First-principles data

DFT-r2SCAN run on AuCuGa2O4 (space group P-6m2), Ni substituting for Cu, 1 in 4 finished: a-axis lattice constant = 2.981 Å, c-axis lattice parameter = 11.89 Å, average bond length at the dopant site (2 nearest neighbors) = 1.866 Å, relative change in volume per atom = -0.202 %
DFT-r2SCAN run on Ta2TiGe3Si3 (space group C2), point defect Hf_Ta, dopant: Hf, 25% finished: a-axis lattice constant = 4.867 Å, b lattice parameter = 8.467 Å, c-axis lattice parameter = 6.701 Å, average bond length at the dopant site (10 nearest neighbors) = 2.766 Å, relative change in volume per atom = 1.697 %
DFT-r2SCAN run on ordered Mg0.5Zn0.5O (space group Pmm2), point defect Ag_Zn (site 2 of 3), 1 in every 8 substituted finished: a-axis lattice constant = 3.242 Å, b lattice parameter = 6.502 Å, c-axis lattice parameter = 9.139 Å, average bond length at the dopant site (4 nearest neighbors) = 2.206 Å, relative change in volume per atom = 1.892 %
DFT-r2SCAN run on TaCs2BrI5 (space group I4mm), point defect Te_Br, 1 in every 4 substituted finished: a-axis lattice constant = 8.230 Å, c-axis lattice parameter = 11.50 Å, mean dopant–nearest-neighbour distance = 2.546 Å, relative change in volume per atom = 0.723 %
DFT-HSE06 run on AlIn2As3 (space group Cmc2_1) finished: a-axis lattice constant = 4.204 Å, b lattice parameter = 21.86 Å, c-axis lattice parameter = 6.908 Å, volumetric mass density = 5.037 g cm⁻³, nearest-neighbor distance averaged over all atoms = 2.520 Å, minimum interatomic distance = 2.451 Å
DFT-r2SCAN run on CoRb5TeO2 (space group P4/mmm), point defect Ca_Rb (10-fold site), 1 in every 20 substituted finished: a-axis lattice constant = 5.724 Å, c-axis lattice parameter = 8.939 Å, average bond length at the dopant site (2 nearest neighbors) = 2.242 Å, relative change in volume per atom = -1.135 %
DFT-r2SCAN run on tetragonal Pt2Si, point defect Co_Pt, 1 in every 16 substituted (remark: doubtful: the cell's symmetry or starting geometry may have kept it from a lower structure) finished: a-axis lattice constant = 4.024 Å, c-axis lattice parameter = 5.625 Å
DFT-r2SCAN run on Al3Ga3As4Sb2 (space group P3m1) finished: a-axis lattice constant = 4.132 Å, c-axis lattice parameter = 20.26 Å